First-principles data

epsilon-Cu3Sn (space group Pmmn), (100) surface, 6.4 Å film by PET-MAD-S 1.6 (machine-learned potential) → surface energy per unit area 1.06 J/m^2
θ-Al2O3(110) surface, 5.7 Å thick film by r2SCAN meta-GGA (remark: doubtful: it includes the strain energy of another functional's geometry) → surface energy per unit area 1.72 J/m^2; vs expt.: Al2O3 (phase not stated): mean surface energy 0.905 J/m² (polycrystal)
GeS(11-20) surface (space group R3m), 22.6 Å thick film by LAK (remark: doubtful: it includes the strain energy of another functional's geometry) → surface energy per unit area -0.11 J/m^2
EuGe2(11-20) surface (space group P6/mmm), 4.4 Å thick film by DFT (PBE) → surface energy per unit area 0.68 J/m^2
covellite CuS(0001) surface (space group P63/mmc), 21.6 Å thick film by DFT (PBEsol) → surface energy per unit area 0.71 J/m^2
Li4Cl3Br(010) surface (space group C2/m), 9.1 Å thick film by DFT (PBE) (remark: doubtful: it includes the strain energy of another functional's geometry) → surface energy per unit area 0.33 J/m^2
Mg2Cu2SnSb(100) surface (space group Pmn21), 4.3 Å thick film by vdW-DF-cx (remark: doubtful: it includes the strain energy of another functional's geometry) → surface energy per unit area 1.06 J/m^2
CoAs(010) surface (space group Pnma), 5.2 Å thick film by SevenNet-l3i5 (machine-learned potential) → surface energy per unit area 1.12 J/m^2
LuF3(10-10) surface (space group P-3m1), 13.4 Å thick film by revPBE (remark: doubtful: it includes the strain energy of another functional's geometry) → surface energy per unit area 0.10 J/m^2
Zr4TaC5(110) surface (space group I4/mmm), 4.6 Å thick film by DFT (PBEsol) → surface energy per unit area 1.92 J/m^2
Fe2CoNi(100) surface (space group I-4m2), 3.5 Å thick film by MEAM (force field) → surface energy per unit area 2.19 J/m^2
GaNbO4(010) surface (space group Cmmm), 10.0 Å thick film by PET-OMat-S+D3(BJ) (machine-learned potential) → surface energy per unit area 0.58 J/m^2